Calculated properties

DFT (r2SCAN) predicts that tetragonal Ir₂CrGa (I4/mmm, No. 139) has a mean Bader charge (Ir) of -0.91 e, a mean Bader charge (Cr) of 1.10 e and a mean Bader charge (Ga) of 0.73 e.

r²SCAN+U gives orthorhombic MnFeF₄ (Pnc2, No. 30) a mean Bader charge (Mn) of 1.66 e, a mean Bader charge (Fe) of 1.61 e and a mean Bader charge (F) of -0.82 e.

DFT (r2SCAN) predicts that LaMgZn2Al (I-4m2) has a mean Bader charge (La) of 1.43 e, a mean Bader charge (Mg) of 1.42 e, a mean Bader charge (Zn) of -1.43 e and a mean Bader charge (Al) of 0.00 e.

DFT (r2SCAN) gives tetragonal CaPtCuGe₂ (I4̄m2, No. 119) a mean Bader charge (Ca) of 1.43 e, a mean Bader charge (Pt) of -1.07 e, a mean Bader charge (Cu) of -0.02 e and a mean Bader charge (Ge) of -0.17 e.

DFT (r2SCAN) gives YPd2B2C (I4/mmm) a mean Bader charge (Y) of 1.90 e, a mean Bader charge (Pd) of -0.43 e, a mean Bader charge (B) of 0.79 e and a mean Bader charge (C) of -2.62 e.

r²SCAN+U gives betaII-lithium iron orthosilicate a mean Bader charge (Li) of 0.89 e, a mean Bader charge (Fe) of 1.42 e, a mean Bader charge (Si) of 3.30 e and a mean Bader charge (O) of -1.63 e.

DFT (r2SCAN) gives hexagonal Ba₂AuGe₃ (P6̄m2, No. 187) a mean Bader charge (Ba) of 1.28 e, a mean Bader charge (Au) of -0.95 e and a mean Bader charge (Ge) of -0.54 e.

r²SCAN+rVV10 predicts that monoclinic AuAmBr₆ (C2/m, No. 12) has a mean Bader charge (Au) of 0.55 e, a mean Bader charge (Am) of 1.86 e and a mean Bader charge (Br) of -0.40 e.